Calculated properties

Calculations on Sr2Pt4Ga3Sn (P-4m2) with r2SCAN yield a L* of 84, an a* value of -2, a CIE 1976 b* coordinate of 8 and a CIE 1976 a,b chroma of 9.
Calculations on SrNiIrB2 (I-4m2) with r2SCAN yield a L* of 72, an a* value of -2, a CIE 1976 b* coordinate of 8 and a CIE 1976 a,b chroma of 8.
With r2SCAN, we obtain for Pt3AuBe2 (P4/mmm) a L* of 82, an a* value of 1, a CIE 1976 b* coordinate of 7 and a CIE 1976 a,b chroma of 7.
Calculations on LaPtGa (P63/mmc) with r2SCAN yield a L* of 73, an a* value of 12, a CIE 1976 b* coordinate of 14 and a CIE 1976 a,b chroma of 18.
With r2SCAN, we obtain for Nb2CuC MAX phase a L* of 75, an a* value of 4, a CIE 1976 b* coordinate of 2 and a CIE 1976 a,b chroma of 4.
Calculations on Ba2Cu6As5 (I4/mmm) with r2SCAN yield a L* of 61, an a* value of 13, a CIE 1976 b* coordinate of 7 and a CIE 1976 a,b chroma of 15.
With r2SCAN, we obtain for Ti3Pd12Ag (P4/mmm) a L* of 84, an a* value of 2, a CIE 1976 b* coordinate of 1 and a CIE 1976 a,b chroma of 3.
With r2SCAN, we obtain for BaYCo4P4 (P4/mmm) a L* of 72, an a* value of 0.00, a CIE 1976 b* coordinate of 8 and a CIE 1976 a,b chroma of 8.
With r2SCAN, we obtain for SmOs2B2 (Fddd) a L* of 77, an a* value of -3, a CIE 1976 b* coordinate of 8 and a CIE 1976 a,b chroma of 9.
Calculations on HfRuIr6 (P4/mmm) with r2SCAN yield a L* of 85, an a* value of -2, a CIE 1976 b* coordinate of 2 and a CIE 1976 a,b chroma of 3.
With r2SCAN, we obtain for Sc3NiSi2 (Pnma) a L* of 75, an a* value of 2, a CIE 1976 b* coordinate of 4 and a CIE 1976 a,b chroma of 4.
With r2SCAN, we obtain for BaCu4Zn9 (I4/mcm) a L* of 83, an a* value of -2, a CIE 1976 b* coordinate of 1 and a CIE 1976 a,b chroma of 2.
Calculations on Ba2AuSn (P21/m) with r2SCAN yield a L* of 71, an a* value of -7, a CIE 1976 b* coordinate of 8 and a CIE 1976 a,b chroma of 11.
Calculations on Sc4As3P (Cmmm) with r2SCAN yield a L* of 70, an a* value of 0.00, a CIE 1976 b* coordinate of 2 and a CIE 1976 a,b chroma of 2.
With r2SCAN, we obtain for LaHfCu10 (Pmmm) a L* of 79, an a* value of 2, a CIE 1976 b* coordinate of 7 and a CIE 1976 a,b chroma of 7.
Calculations on W4Al11 (P-1) with r2SCAN yield a L* of 74, an a* value of 0.00, a CIE 1976 b* coordinate of 0.00 and a CIE 1976 a,b chroma of 0.00.
Calculations on La2MgP2 (P4/mbm) with r2SCAN yield a L* of 71, an a* value of 3, a CIE 1976 b* coordinate of 7 and a CIE 1976 a,b chroma of 8.
With r2SCAN, we obtain for BaPd2InGa (P4/nmm) a L* of 85, an a* value of -6, a CIE 1976 b* coordinate of 16 and a CIE 1976 a,b chroma of 17.
With r2SCAN, we obtain for AgZn4Ga5 (C2/m) a L* of 93, an a* value of 0.00, a CIE 1976 b* coordinate of 0.00 and a CIE 1976 a,b chroma of 0.00.
Calculations on LaRhAsN (P4/nmm) with r2SCAN yield a L* of 64, an a* value of -2, a CIE 1976 b* coordinate of -4 and a CIE 1976 a,b chroma of 4.
Calculations on YPt2Al9 (I41/amd) with r2SCAN yield a L* of 85, an a* value of 0.00, a CIE 1976 b* coordinate of 1 and a CIE 1976 a,b chroma of 1.
With r2SCAN, we obtain for SrSc2Ir9 (R-3m) a L* of 85, an a* value of -1, a CIE 1976 b* coordinate of 3 and a CIE 1976 a,b chroma of 3.
With r2SCAN, we obtain for Au4Zn3 (R-3m) a L* of 91, an a* value of 5, a CIE 1976 b* coordinate of 7 and a CIE 1976 a,b chroma of 8.
Calculations on Sr2Pd4Ga3Si (P-4m2) with r2SCAN yield a L* of 87, an a* value of -2, a CIE 1976 b* coordinate of 12 and a CIE 1976 a,b chroma of 12.
With r2SCAN, we obtain for B2 YbTl a L* of 82, an a* value of 3, a CIE 1976 b* coordinate of -3 and a CIE 1976 a,b chroma of 4.
With r2SCAN, we obtain for Mg5Rh2 (R-3m) a L* of 78, an a* value of 4, a CIE 1976 b* coordinate of 5 and a CIE 1976 a,b chroma of 6.
With r2SCAN, we obtain for MgHfAuIn (P4mm) a L* of 79, an a* value of 0.00, a CIE 1976 b* coordinate of -1 and a CIE 1976 a,b chroma of 1.
With r2SCAN, we obtain for Sc3S4 (Cmmm) a L* of 48, an a* value of -3, a CIE 1976 b* coordinate of -17 and a CIE 1976 a,b chroma of 18.
Calculations on La4W3N10 (I4/mmm) with r2SCAN yield a L* of 67, an a* value of -1, a CIE 1976 b* coordinate of -2 and a CIE 1976 a,b chroma of 2.
With r2SCAN, we obtain for Co2Ni3 (R-3m) a L* of 84, an a* value of 2, a CIE 1976 b* coordinate of -1 and a CIE 1976 a,b chroma of 2.
Calculations on BaCuSb (P63/mmc) with r²SCAN+rVV10 yield a L* of 74, an a* value of -2, a CIE 1976 b* coordinate of 13 and a CIE 1976 a,b chroma of 13.
Calculations on DyIrGe (Pnma) with r2SCAN yield a L* of 71, an a* value of -2, a CIE 1976 b* coordinate of 1 and a CIE 1976 a,b chroma of 2.